First-principles data

According to r2SCAN+rVV10, fluorinated monoclinic ZrO2(001), with 7.5 bridging F per nm², after adsorbing 7.5 HF per nm² (1.07 nm² cell) (remark: a rebuilt layer, which a real surface needn't reach; from a provisional projection) has a mean F-Zr ICOHP for added fluorine bonded to 1 Zr of -5.35 eV and a mean ICOBI per F–Zr bond, added F with 1 Zr neighbours of 0.63.